Formula, System, Method, Remark, Result
interfacial Ru replacing Al in the CSL-matched interface of bcc Ta(110) with NiAl(110), "0.70 nm² of interface per solute atom, supercell with 2:3 surface cells, rotation angle 0°, in-plane strains in Ta of 0.1% and 0.1%", RPBE, "the same calculation in r2SCAN missed its lab check; an idealized interface, with no sites tried inside the Ta; the conductor would break within itself first", "ΔW_sep per solute atom (Rice-Wang), solute on the NiAl fracture surface, negative for embrittlement 0.95 eV"
reaction Co(iPr-dad)2(g) + Si2H6(g) → CoSi2(s) + 4 CH3CCH(g) + 4 HCN(g) + 9 H2(g), "iPr-dad: 1,4-diisopropyl-1,4-diazabutadiene", optB88-vdW//rev-vdW-DF2, "this method missed its lab check, putting depositions too far uphill", "reaction energy (electronic) 14.24 eV; free energy change of the reaction at 200 °C, 1 bar of each gas 1.73 eV; free energy change of the reaction at 300 °C, 1 bar of each gas -0.44 eV; free energy change of the reaction at 400 °C, 1 bar of each gas -2.62 eV"